1. monoclinic HfO2 (space group P21/c), Nb on Hf's site next to Y on Hf's site, charge -1, spin 1/2, about C1 symmetry, nucleus: Nb with 7 O at 2.00 to 2.26 Å, part of the defect and with the most spin: PBEsol on HSE06 geometries (remark: not checked against measurements) eQV_zz/h of the ⁹³Nb nucleus -105 MHz